crystal & functional & ΔE relative to Immm [meV atom⁻¹] \\
\hline
zinc-blende BiIn & MACE-MPA-0 (machine-learned potential) & 6.48 \\